DFT results

Compound, Space group, Case, Method, Result
Co3Ni2, R-3m, "(10-11) surface, 8.5 Å film", PBEsol, electronic DOS in a window of about ±0.2 eV centered on the Fermi energy 1.157 states/eV per atom; spin polarization near EF -72.72 %; maximum site-projected spin moment 1.874 μ_B
NiRh8, I4/mmm, "(110) facet, 11.3 Å thin film", r²SCAN, electronic DOS in a window of about ±0.2 eV centered on the Fermi energy 1.576 states/eV per atom
Ag2La2O5, C2/m, "(100) facet, 12.3 Å thin film", AM05, electronic DOS in a window of about ±0.2 eV centered on the Fermi energy 0.311 states/eV per atom
Ni2Se3, R-3c, "(10-11) facet, 10.0 Å thin film", HISS, electronic DOS in a window of about ±0.2 eV centered on the Fermi energy 0.331 states/eV per atom